Simulation summary

In the lab, CdS (greenockite, P63mc) shows a refractive index of 2.506 (at 589 nm, in the basal plane). In the lab, CdS (hexagonal, P63mc) shows a refractive index of 2.525 (single crystal, at 589 nm, along c, 298 K).
Q: What does r2SCAN and r2SCAN+rVV10 give for cadmium sulfide [P63mc]?
A: The ordinary refractive index is 2.335 and the refractive index for light polarized along the c axis is 2.338.

Q: What does r²SCAN give for LaZn3As3 [Pnma]?
A: The highest phonon frequency ω_max is 243 cm^-1, the highest longitudinal-optic mode frequency at the Brillouin zone centre is 243 cm^-1, the ⟨ω_ph⟩ is 137 cm^-1, the first-moment Debye temperature is 263 K, the width of the widest forbidden frequency range between phonon bands is 0 cm^-1 and the zero-point energy is 25.5 meV per atom.